Calculated properties

At the r2SCAN level, Ba2Sr2InGa3Al4 (I4mm) shows a ΔE$_f$ of -0.44 eV atom⁻¹.

At the r2SCAN level, Na$_2$CaCl$_4$ (C2/m) shows a ΔE$_f$ of -2.34 eV atom⁻¹.

According to MS0, AgHg$_2$InTeSe$_3$ (Cm) has a ΔE$_f$ of -0.30 eV atom⁻¹.

According to LDA, InGa$_4$P$_5$ (Imm2) (remark: doubtful: it includes the strain energy of another functional's geometry) has a ΔE$_f$ of -0.36 eV atom⁻¹.

At the HSE06 level, Ag2Si (R-3m) shows a ΔE$_f$ of 0.23 eV atom⁻¹.

At the BLYP level, HfZr$_3$P$_2$ (I4mm) shows a ΔE$_f$ of -0.86 eV atom⁻¹.

At the PBEsol level, LiZrNO (Pmmn) shows a ΔE$_f$ of -2.20 eV atom⁻¹.

At the r2SCAN+rVV10 level, IrSiSe (P2$_1$/c) shows a ΔE$_f$ of -0.64 eV atom⁻¹.

According to PET-OMat-S (machine-learned potential), TiPdAuIn (F-43m) has a ΔE$_f$ of -0.45 eV atom⁻¹.

At the PBEsol level, ScZrSnC (P6$_3$mc) shows a ΔE$_f$ of -0.84 eV atom⁻¹.

According to SCAN, CsTaF6 (Fm-3m) has a ΔE$_f$ of -3.46 eV atom⁻¹.

According to PBEsol, ZnCd$_2$Al$_3$Bi$_3$S$_3$ (Cm) has a ΔE$_f$ of -0.29 eV atom⁻¹.

At the LDA level, BaMnSn (P4/nmm) (remark: doubtful: it includes the strain energy of another functional's geometry) shows a ΔE$_f$ of -0.09 eV atom⁻¹.

At the SCAN level, ZrTiNi (P4/nmm) (remark: doubtful: it includes the strain energy of another functional's geometry) shows a ΔE$_f$ of -0.28 eV atom⁻¹.

At the PBEsol level, Zr$_3$NbTi$_4$Ge$_4$ (Amm2) shows a ΔE$_f$ of -0.75 eV atom⁻¹.

According to r2SCAN+rVV10, Mo$_3$S$_5$Se (R3) has a ΔE$_f$ of -0.83 eV atom⁻¹.

At the WC level, WRuNi$_2$ (I-4m2) (remark: doubtful: it includes the strain energy of another functional's geometry) shows a ΔE$_f$ of -0.05 eV atom⁻¹.

According to r2SCAN+D3(BJ), Na$_2$AcYTe$_2$S$_2$ (P2/m) has a ΔE$_f$ of -1.82 eV atom⁻¹.

At the PBEsol level, Cs$_2$Na$_2$Mg$_4$Sb$_3$As (I4mm) shows a ΔE$_f$ of -0.55 eV atom⁻¹.

According to PET-MAD-S 1.6 (machine-learned potential), Na$_2$Mg$_2$PBi (P4mm) has a ΔE$_f$ of -0.62 eV atom⁻¹.

At the MACE-MPA-0 (machine-learned potential) level, Cs$_4$Cu$_3$Ag (Pmm2) shows a ΔE$_f$ of 0.27 eV atom⁻¹.

According to r2SCAN, scheelite-type YVO$_4$ has a ΔE$_f$ of -3.31 eV atom⁻¹.

At the MACE-MPA-0 (machine-learned potential) level, Ta2MoCN2 (Pm) (remark: doubtful: it relaxed to a cell whose proportions differ from the given one's by over 8%) shows a ΔE$_f$ of -0.55 eV atom⁻¹.

At the PET-OMat-S (machine-learned potential) level, NaHgSb (P4/nmm) shows a ΔE$_f$ of -0.17 eV atom⁻¹.

According to PBEsol, Ag3AuTe2 (#155) has a ΔE$_f$ of 0.07 eV atom⁻¹.

At the LDA level, MoSn2Se6 (C2/m) shows a ΔE$_f$ of -0.32 eV atom⁻¹.

At the r2SCAN level, Ti$_6$Zn$_2$Al$_3$In (I4mm) shows a ΔE$_f$ of -0.34 eV atom⁻¹.

At the HSE06 level, In$_2$Al$_2$GaP$_4$As (Imm2) (remark: doubtful: it includes the strain energy of another functional's geometry) shows a ΔE$_f$ of -0.51 eV atom⁻¹.

At the PBEsol level, PrAuGe (P6$_3$mc) shows a ΔE$_f$ of -0.81 eV atom⁻¹.

At the r2SCAN level, CaPd2Sn (R-3m) shows a ΔE$_f$ of -0.73 eV atom⁻¹.

At the r2SCAN level, BaZnGa$_2$Ge (I-4m2) shows a ΔE$_f$ of -0.41 eV atom⁻¹.

At the PBEsol level, Na$_2$YBiSe$_4$ (P2/m) shows a ΔE$_f$ of -1.22 eV atom⁻¹.